{"compound": "glassy InGaZnO4", "system": "Ga atom (bonded to 4 O; 2.57 Å from the defect) at an O vacancy (charge +2; the missing O was bonded to 2 Ga and 1 Zn; nearest metals Zn at 1.6 Å, Ga at 2.3 Å, Ga at 2.3 Å, Ga at 2.6 Å and Ga at 3.2 Å)", "method": "r²SCAN", "remark": "not checked against measurements; a learned potential made the glass; without the cell's charged background, about 0.2 eV higher per unit of positive charge; with the core hole its sign may differ", "ΔEB(Ga 1s, initial state) with respect to the pristine-film Ga average [eV]": 0.27, "Ga 1s binding energy shift without final-state effects, relative to the same atom in the absence of the defect [eV]": 0.04}
{"compound": "a-SiO2 (4.1 OH/nm²)", "system": "reaction [C2H3O2]* + MoOF4 → F* + [C2H3O2]MoOF3 at a full inhibitor layer of acetic acid (bound by AcOH + OH* → C2H3O2* + H2O; 3.4 per nm²), less one molecule per cell,, at a gas pressure of 10 Pa, in a 1.45 nm² simulation cell", "method": "transition-state theory on rev-vdW-DF2//r2SCAN+rVV10", "remark": "not checked against measurements; from a constrained structure, not a true saddle; one patch of a glass that a learned potential made; the slab has a lower form; with estimated vibrations", "Arrhenius activation energy referenced to the adsorbed state at 400 °C [eV]": 0.66, "log10 of the first-order rate constant for reaction of the adsorbed species, in s⁻¹, at 400 °C": 8.3, "common logarithm of the rate coefficient for the reverse process (per second) at 400 °C": 7.9, "lg of the reactive collision probability at the surface at 400 °C": -3.5}